DFT results

At the rev-vdW-DF2 level, the reaction N2H4* → 2 NH2* on Mo(321) precovered with 3.6 N(CH3)2 per nm² (1.11 nm² cell) (remark: this method missed its lab check on clean surfaces' barriers; any barrier to entering the layer is left out) shows a transition-state energy referenced to the vapour-phase reactant of -0.78 eV.
At the optB88-vdW//rev-vdW-DF2 level, the reaction N$_{2}$H$_{4}$* → NH$_{2}$NH* + H* on Ru(10$\bar{1}$5) precovered with 1.2 DMPD per nm² (1.69 nm² cell, dmpd: 2,4-dimethylpentadienyl) (remark: the same calculation in rev-vdW-DF2 missed its lab check on clean surfaces' barriers; any barrier to entering the layer is left out) shows a transition-state energy referenced to the vapour-phase reactant of -1.10 eV.
According to RPBE//rev-vdW-DF2, Rh(acac)(CO)$_{2}$* → Rh(CH$_{3}$C(O)CHC(CH$_{2}$)O)(CO)$_{2}$* + H* on Rh(111) with 15.9 preadsorbed Zn atoms per nm² (1.57 nm² cell, acac: acetylacetonate) has a transition-state energy referenced to the vapour-phase reactant of 2.50 eV.
At the RPBE//rev-vdW-DF2 level, the decomposition of Ru(CO)$_{5}$* to Ru(CO)$_{4}$* + CO* on Al-terminated RuAl(100) with an overlayer of 14.9 Al atoms nm⁻² (1.61 nm² cell) (remark: the surface itself rearranges; the layer is metastable; further bonds break past the saddle) shows a transition-state energy referenced to the vapour-phase reactant of 0.16 eV and a transition-state energy relative to that on the clean surface, both referenced to the gas phase of 0.81 eV.